Calculated properties

According to r2SCAN+U, SrNi2(PO4)2 (P-1) (at 600 K) has a κ_ph ∥ a of 1.7 W/(m K), a phonon thermal conductivity along b of 1.3 W/(m K) and a LTC along the c-axis of 1.3 W/(m K). According to r2SCAN+rVV10, AlGaSbAs (R3m) (absolute temperature 600 K) has a lattice thermal conductivity κ_L of 12 W/(m K), a k_L (no isotope scattering) of 12 W/(m K), a lattice thermal conductivity at a crystallite size of 100 nm of 6.4 W/(m K), a lattice thermal diffusivity of 7.8 mm²/s, a ρc_v of 1.57 MJ/(m³ K) and a heat-capacity-weighted anharmonic linewidth (% of frequency) of 1.1. At the DFT-r2SCAN level, SrRuN3 (P2/m) (at 300 K) (remark: metallic, and in good metals electrons carry most of the heat; the lattice part leaves out scattering by electrons, so may be too high) shows a lattice thermal conductivity κ_L of 3.3 W/(m K), a k_L (no isotope scattering) of 3.3 W/(m K), a lattice thermal conductivity at a crystallite size of 100 nm of 2.6 W/(m K), a lattice thermal diffusivity of 1.5 mm²/s, a ρc_v of 2.16 MJ/(m³ K) and a heat-capacity-weighted anharmonic linewidth (% of frequency) of 2.6. At the r2SCAN+U level, CoCaSi2O6 (C2/c) (absolute temperature 300 K) shows a lattice thermal conductivity κ_L of 6.9 W/(m K), a k_L (no isotope scattering) of 7.0 W/(m K), a lattice thermal conductivity at a crystallite size of 100 nm of 5.1 W/(m K), a lattice thermal diffusivity of 2.7 mm²/s, a ρc_v of 2.53 MJ/(m³ K) and a heat-capacity-weighted anharmonic linewidth (% of frequency) of 1.5. At the DFT-r2SCAN level, CuEr3GeS7 (P63) (absolute temperature 600 K) shows a lattice thermal conductivity κ_L of 0.99 W/(m K), a k_L (no isotope scattering) of 1.0 W/(m K), a lattice thermal conductivity at a crystallite size of 100 nm of 0.84 W/(m K), a lattice thermal diffusivity of 0.49 mm²/s, a ρc_v of 2.02 MJ/(m³ K) and a heat-capacity-weighted anharmonic linewidth (% of frequency) of 5.8. According to DFT-r2SCAN, Cu2SiSe3 (Cc) (absolute temperature 300 K) has a lattice thermal conductivity κ_L of 3.6 W/(m K), a k_L (no isotope scattering) of 3.7 W/(m K), a lattice thermal conductivity at a crystallite size of 100 nm of 1.7 W/(m K), a lattice thermal diffusivity of 2.0 mm²/s, a ρc_v of 1.86 MJ/(m³ K) and a heat-capacity-weighted anharmonic linewidth (% of frequency) of 3.7. At the DFT-r2SCAN level, Gd3Y13O24 (C2) (at 600 K) shows a lattice thermal conductivity κ_L of 5.0 W/(m K), a k_L (no isotope scattering) of 5.0 W/(m K), a lattice thermal conductivity at a crystallite size of 100 nm of 3.3 W/(m K), a lattice thermal diffusivity of 1.9 mm²/s, a ρc_v of 2.60 MJ/(m³ K) and a heat-capacity-weighted anharmonic linewidth (% of frequency) of 3.1. At the DFT-r2SCAN level, Ga5AgSe8 (C2) (absolute temperature 600 K) shows a κ_ph ∥ a of 1.2 W/(m K), a phonon thermal conductivity along b of 1.4 W/(m K) and a LTC along the c-axis of 1.2 W/(m K). At the DFT-r2SCAN level, CaLa2S2F4 (I4/mmm) (at 300 K) shows a lattice thermal conductivity κ_L of 3.8 W/(m K), a k_L (no isotope scattering) of 3.8 W/(m K), a lattice thermal conductivity at a crystallite size of 100 nm of 2.8 W/(m K), a lattice thermal diffusivity of 1.7 mm²/s, a ρc_v of 2.18 MJ/(m³ K) and a heat-capacity-weighted anharmonic linewidth (% of frequency) of 3.0. At the DFT-r2SCAN level, CrB-type ScSi (absolute temperature 600 K) (remark: metallic, and in good metals electrons carry most of the heat; by r2SCAN, their part is 41 W/(m K) at 300 K; the lattice part leaves out scattering by electrons, so may be too high) shows a lattice thermal conductivity κ_L of 14 W/(m K), a k_L (no isotope scattering) of 14 W/(m K), a lattice thermal conductivity at a crystallite size of 100 nm of 10 W/(m K), a lattice thermal diffusivity of 6.1 mm²/s, a ρc_v of 2.21 MJ/(m³ K) and a heat-capacity-weighted anharmonic linewidth (% of frequency) of 1.0. At the DFT-r2SCAN level, Zn2GeSiAs4 (I-4) (at 300 K) shows a lattice thermal conductivity κ_L of 19 W/(m K), a k_L (no isotope scattering) of 20 W/(m K), a lattice thermal conductivity at a crystallite size of 100 nm of 7.3 W/(m K), a lattice thermal diffusivity of 11 mm²/s, a ρc_v of 1.73 MJ/(m³ K) and a heat-capacity-weighted anharmonic linewidth (% of frequency) of 0.54. According to r2SCAN+rVV10, MgCdTe2 (Pmn21) (at 300 K) has a lattice thermal conductivity κ_L of 4.2 W/(m K), a k_L (no isotope scattering) of 4.3 W/(m K), a lattice thermal conductivity at a crystallite size of 100 nm of 2.2 W/(m K), a lattice thermal diffusivity of 3.6 mm²/s, a ρc_v of 1.17 MJ/(m³ K) and a heat-capacity-weighted anharmonic linewidth (% of frequency) of 1.5. At the r2SCAN+U level, MoAlO3 (P21/m) (absolute temperature 300 K) shows a κ_ph ∥ a of 27 W/(m K), a phonon thermal conductivity along b of 44 W/(m K) and a LTC along the c-axis of 17 W/(m K). According to r2SCAN+U, CoLaTeO6 (P312) (absolute temperature 600 K) has a lattice thermal conductivity κ_L of 4.7 W/(m K), a k_L (no isotope scattering) of 4.7 W/(m K), a lattice thermal conductivity at a crystallite size of 100 nm of 3.8 W/(m K), a lattice thermal diffusivity of 1.6 mm²/s, a ρc_v of 2.92 MJ/(m³ K) and a heat-capacity-weighted anharmonic linewidth (% of frequency) of 1.9. At the DFT-r2SCAN level, Y2Te4O11 (C2/c) (absolute temperature 300 K) shows a κ_ph ∥ a of 3.2 W/(m K), a phonon thermal conductivity along b of 2.7 W/(m K) and a LTC along the c-axis of 2.4 W/(m K). According to r2SCAN+U, Mn6SbO12 (R-3) (at 600 K) (remark: metallic, and in good metals electrons carry most of the heat; the lattice part leaves out scattering by electrons, so may be too high) has a κ_ph ∥ a of 2.1 W/(m K), a phonon thermal conductivity along b of 2.1 W/(m K) and a LTC along the c-axis of 1.7 W/(m K).